DFT results

revPBE predicts that rutile-type O2Ru has a spin moment of Ru of 0.00 μB.